alpha-quartz SiO$_{2}$ [P3$_{2}$21], C$_{O}$-Ga$_{Si}$ associate, charge -1, spin 1, about C1 symmetry, nucleus: Si with 3 O at 1.62 to 1.63 Å and 1 C at 1.77 Å, 1.77 Å from the atom with the most spin
functional: r2SCAN on HSE06 geometries
N↑ − N↓ in the atom's Voronoi cell: 0.063 electrons

bare Si0.5Ge0.5(100), with buckled dimers (p(2×2)), reaction SiH3Me → SiH2Me* + H* (SiH3Me = methylsilane), 1.22 nm² cell
functional: r2SCAN+rVV10
remark: one random arrangement of the alloy
Si–Ge separation at the saddle point for the bond that forms: 2.92 angstrom
H–Si separation at the saddle point for the bond that forms: 1.54 angstrom
d$_{TS}$(Si–H) of the bond cleaved in the reaction: 2.00 angstrom
minimum possible magnitude of the transition state's imaginary frequency: 174 cm-1
ZPE correction to the transition-state energy, relative to the separated reactants: -0.01 eV

Al(CH3CH(CH2)CH3) adsorbed on Al-terminated θ-CuAl2(001)
functional: RPBE//rev-vdW-DF2
remark: the same calculation in rev-vdW-DF2 missed its lab check
formation energy referenced to solid Al and gas-phase CH$_{4}$ and H$_{2}$: 3.17 eV

Os$_{2}$Al$_{3}$ [I4/mmm], 0.2 at.% excess Al
functional: RPBE + transition-state theory with r2SCAN vibrations
remark: the same calculation in r2SCAN missed its lab check on diffusion in compounds; a lower path may exist; uses lower magnetic states in which it wasn't relaxed
Arrhenius activation energy of the c-axis mass-transport diffusion coefficient of Os (not the tracer coefficient) at 300 °C: 3.25 eV
log₁₀(D$_{c}$ / cm² s⁻¹) for net Os transport at 100 °C (non-tracer): -48.4
log₁₀(D$_{c}$ / cm² s⁻¹) for net Os transport at 300 °C (non-tracer): -33.1
log₁₀(D$_{c}$ / cm² s⁻¹) for net Os transport at 400 °C (non-tracer): -28.8

gaseous BCl3(NCMe)⁺, doublet, cation of: (acetonitrile)trichloroboron
functional: ωB97X-D3(BJ)
shortest distance from the central boron atom to a ligand chlorine atom: 1.745 angstrom
longest centre–ligand distance r$_{max}$(B–Cl): 1.870 angstrom
internuclear separation R(B–N): 1.538 angstrom
smallest Cl–B–Cl bond angle: 85 degrees
largest ∠Cl–B–Cl: 119 degrees
smallest chlorine–boron–nitrogen angle: 109 degrees

CH$_{3}$O* adlayer on ε-TaN(10$\bar{1}$1) (N termination), 1.12 nm² cell
functional: rev-vdW-DF2
remark: not checked against measurements; the surface itself rearranges; a forced packing, past saturation
integral formation energy per adsorbate at 11.6 nm⁻² coverage, vs. CH$_{4}$(g), H$_{2}$O(g) and H$_{2}$(g): 0.05 eV
integral formation energy per adsorbate at 12.5 nm⁻² coverage, vs. CH$_{4}$(g), H$_{2}$O(g) and H$_{2}$(g): 0.32 eV

a-InGaZnO$_{4}$ obtained at a quenching rate of 3 K ps⁻¹, O atom (bonded to 1 In, 1 Ga and 1 Zn at 1.83 to 2.15 Å), defect-free, quenched sample 7
functional: HSE06 on r2SCAN geometries
remark: such values missed their lab check; a learned potential made the glass
¹⁷O C_Q: 4.41 MHz

bare Mo(110), inhibitor layer of HCOOH (bound by HCOOH → CHO2* + ½ H2), 1.54 nm² cell
functional: RPBE//r2SCAN+rVV10
remark: r2SCAN+rVV10 missed its lab check on layers' densities and losses; its electronic state is in doubt; the full layer is bonded otherwise than a lone molecule
reaction energy per added molecule from 7.2 to 7.8 per nm²: 1.09 eV

monoclinic HfO2 [P21/c], interstitial Hf, net spin 0 μB at charge 0 and 1 μB at charge -1
functional: r²SCAN
remark: one vibration describes it poorly; from an extrapolated curve; such barriers missed their lab check, and real ones can be far lower
electron capture barrier E$_{b}$ (classical, CCD, initial charge state q = 0): 0.17 eV
Marcus barrier for electron capture in charge state 0: 0.13 eV

single Cu atom adsorbed on W(110) at a biaxial strain of −1.5%
functional: transition-state theory on r2SCAN+rVV10
remark: not checked against measurements
single-path hopping rate in the most favourable direction at 25 °C: 4.4e+06 s⁻¹
single-path hopping rate in the most favourable direction at 100 °C: 5.2e+07 s⁻¹
single-path hopping rate in the most favourable direction at 250 °C: 8.6e+08 s⁻¹
single-path hopping rate in the most favourable direction at 400 °C: 4.1e+09 s⁻¹

amorphous Al2O3 with 7.2 OH per nm², N atom (in C12H33HfN4; bonded to 2 C and Hf; one of 3 alike) of reacted Hf(NEtMe)4 (turned into C12H33HfN4 (with H from the slab, on O)), coverage 0.45 per nm²
functional: HSE06 ΔSCF on r2SCAN+rVV10 geometries
remark: not checked against measurements; one small patch, and a learned potential made the glass; the surface is metastable, as it has a lower form; other products may be lower
N 1s BE shift with respect to N attached to 2 C and one Hf in gas-phase tetrakis(ethylmethylamino)hafnium: 0.14 eV

gas-phase reaction GaCl(OH)2 → GaCl(OH) + OH
functional: ωB97M-V//PBE0-D3(BJ)
remark: not checked against measurements
bond dissociation enthalpy (BDE) at 298 K: 415.1 kJ mol⁻¹
Gibbs free energy of reaction at 298 K and 1 bar: 367 kJ mol⁻¹
Gibbs free energy of reaction at 500 K and 1 bar: 334 kJ mol⁻¹
Gibbs free energy of reaction at 700 K and 1 bar: 301 kJ mol⁻¹

gas-phase dissociative ionization e⁻ + Ga(acac) → Ga⁺ + acac + 2 e⁻, acac: acetylacetonato
functional: PBE0-D3(BJ)//ωB97X-D3(BJ)
remark: not checked against measurements
thermochemical reaction threshold ΔE(0 K): 10.29 eV

an isolated pair of neutral Cl and Ag atoms, lowest electronic state found, relative to the separate atoms
functional: scalar-relativistic MP2
remark: not checked against measurements
interaction potential at an internuclear distance of 1.3 Å: 27.20 eV
interaction potential at an internuclear distance of 1.4 Å: 16.49 eV
interaction potential at an internuclear distance of 1.5 Å: 9.323 eV
interaction potential at an internuclear distance of 1.6 Å: 4.543 eV
interaction potential at an internuclear distance of 1.8 Å: -0.640 eV
interaction potential at an internuclear distance of 2 Å: -2.656 eV

gas-phase dissociative ionization e⁻ + SiMeI2 → SiMeI⁺ + I + 2 e⁻
functional: B2GP-PLYP-D3(BJ)//ωB97X-D3(BJ)
remark: not checked against measurements
thermochemical reaction threshold ΔE(0 K): 10.17 eV

B-doped wurtzite GaN with B on 6.25% of cation sites, stress-free, one quasi-random Ga45B3N48 cell, uniform polarization reversal through the layered hexagonal structure
functional: r²SCAN
remark: the same calculation in r2SCAN+rVV10 missed its lab check; real films switch at far lower fields
intrinsic coercive field for forward switching, from the steepest slope of the energy path: 38.2 MV/cm
ideal coercive field from the steepest point of the switching energy profile, backward: 38.2 MV/cm

clean Rh(111) surface, Cl atom (bonded to Si, and to Rh of the surface) of intact adsorbed SiCl2, coverage 1.01 per nm²
functional: r2SCAN+rVV10
remark: at best metastable, as a reacted form is lower
bond distance R(Cl–Si): 2.18 angstrom
length of the Cl-Rh bond to the substrate: 2.50 angstrom
Δz above the uppermost heavy atom of the adsorbate-free surface: 2.6 angstrom

rs-Al$_{0.75}$Sc$_{0.25}$N with 2.08 cation% Gd, stress-free, one quasi-random Al35Sc12GdN48 cell
functional: r2SCAN+rVV10
remark: the same calculation in HSE06 missed its lab check; 4f levels left out
computed band gap (counting any defect levels): 1.74 eV

amorphous multicomponent oxide with In, Ga and Zn cations in a mole ratio of 1:4:1, O atom (bonded to 2 In and 1 Ga at 1.85 to 2.17 Å), defect-free, quenched sample 1
functional: r2SCAN with semicore states
remark: such values missed their lab check; a learned potential made the glass
¹⁷O C_Q: 5.91 MHz

the gas-phase dissociative electron attachment e⁻ + Si(CF3)Cl → Si(CF3) + Cl⁻
functional: r2SCAN-D4//ωB97X-D3(BJ)
remark: not checked against measurements
thermochemical reaction threshold ΔE(0 K): 0.90 eV

Y-doped wurtzite Al$_{0.75}$Sc$_{0.25}$N with Y on 16.7% of cation sites, (0001) film at 0% biaxial strain, one quasi-random Al28Sc12Y8N48 cell, uniform polarization reversal through the layered hexagonal structure
functional: r²SCAN
ferroelectric polarization P$_{s}$ along c, half of the total reversal 2P_s: 100.8 μC cm⁻²

Nb [Im-3m], C migration by the interstitial mechanism, under 1 bar each of CH4 and H2, as if the solution stayed dilute and no compound formed
functional: r2SCAN + harmonic transition-state theory
remark: this method missed its lab check on diffusivities; beyond the dilute limit, so only a formal value
log₁₀[Φ/(atoms m⁻¹ s⁻¹)] at 100 °C: 11.3
log₁₀[Φ/(atoms m⁻¹ s⁻¹)] at 400 °C: 18.7
log₁₀[Φ/(atoms m⁻¹ s⁻¹)] at 800 °C: 22.3

bare InP(110), reaction SiH4(g) → SiH3* + H* (dissociative adsorption; SiH3 goes to the P atom and H to the In atom) at two bonded surface atoms (bare In and bare P), 1.47 nm² cell
functional: HSE06-D3(BJ)//r2SCAN+rVV10
remark: its k-points omit Γ, so the gap may be too wide
computed band gap of the thin slab before the reaction step (surface states included): 2.37 eV
vacuum-aligned highest occupied eigenvalue of the initial slab: -5.83 eV
pre-reaction slab LUMO (vs. vacuum): -3.46 eV
computed band gap of the thin slab at the transition state (surface states included): 2.41 eV
computed band gap E$_{g}$ of the thin slab with its surface states in the product-adsorbed configuration: 2.46 eV

NH3 adsorbed on β-Si3N4(0001) with 6.0 NH2 and 6.0 NH per nm², coverage 0.67 per nm², intact
functional: RPA+rSE@PBEsol//r2SCAN+rVV10
remark: not checked against measurements
binding energy to the surface (negative if bound): -0.26 eV

gas-phase dissociative electron attachment e⁻ + V(O)Me2 → V(O)Me⁻ + CH3
functional: CCSD(T)//ωB97X-D3(BJ)
remark: not checked against measurements; some of this molecule's thresholds have a large triples correction
thermochemical reaction threshold ΔE(0 K): 1.46 eV

aqueous Si–N hydrolysis of the Si(OH)$_{3}$-NH$_{2}$ cluster model of SiN_x with water as the attacking species, 3 further explicit waters, in pure water, associative path
functional: DLPNO-CCSD(T)/CBS//B3LYP-D4 plus ωB97M-V/SMD solvation
remark: this method missed its lab check; the change with temperature is unreliable; ωB97M-V's Si-N barriers are far below those from measured etch rates
log10 of the Eyring rate constant per bond (s⁻¹) in pure water at 80 °C: 2.2
log10 of the Eyring rate constant per bond (s⁻¹) in pure water at 160 °C: 2.6

antipolar o-HfO$_{2}$ (Pbca) with 12.5% of cation sites occupied by Ga and 12.5% by Nb, stress-free, one quasi-random Hf24Ga4Nb4O64 cell
functional: GGA-PBEsol
remark: not checked against measurements
energy above the polar orthorhombic phase (Pca2_1): 10.5 meV per formula unit

zinc-blende GaN doped with 18.8% Zn on the cation sublattice and compensated by 6.25% vacancies on the N sublattice, stress-free, one quasi-random Ga39Zn9N45 cell
functional: GGA-PBEsol
remark: not checked against measurements
energy relative to the wurtzite phase: 27.8 meV per formula unit

Sb-for-Si substitution at the (211) twin boundary in C11b MoSi$_{2}$, one solute atom per 0.85 nm²
functional: r²SCAN
remark: not checked against measurements
change in Griffith work of interfacial separation per solute atom (Rice-Wang, negative if embrittling), solute kept at the site where cleavage finds it: -1.18 eV
change in ideal work of separation per area, solute remaining where cleavage leaves it: -0.22 J m⁻²
ΔE$_{seg}$,surf vs substitutional site in bulk MoSi$_{2}$, as-cleaved solute position, negative if bound: -2.23 eV

an isolated pair of neutral Xe and Pt atoms, lowest electronic state found, relative to the separate atoms
functional: scalar-relativistic LDA
remark: not checked against measurements; lacks spin-orbit coupling, which matters here
interaction potential at an internuclear distance of 1.2 Å: 135.4 eV
interaction potential at an internuclear distance of 1.3 Å: 85.86 eV
interaction potential at an internuclear distance of 1.4 Å: 54.28 eV
interaction potential at an internuclear distance of 1.5 Å: 33.93 eV
interaction potential at an internuclear distance of 1.6 Å: 20.72 eV
interaction potential at an internuclear distance of 1.8 Å: 6.561 eV

amorphous Al3O3N, reaction Al-O + H2O → Al-OH + H-O of one molecule with one Al-O bond, at one 1.77 Å bond picked for a low product, with the attacked Al bonded to 3 O and 1 N, and the leaving O to 3 Al at angles of 92° and 134° to the bond
functional: r2SCAN+rVV10
remark: a learned potential made the glass; the molecule splits at another bond first
computed cell bandgap at the Γ point after the reaction: 3.82 eV

saddle point for F migration into the Ru(0001) surface, 1.7 F atoms/nm², between its most stable site on the surface and that 2.15 to 4.3 Å deep
functional: rev-vdW-DF2
lower frequency of the two F modes orthogonal to the reaction coordinate in a rigid host: 677 cm-1
F local vibrational mode (LVM) frequency, higher of two normal to the migration path, host frozen: 679 cm-1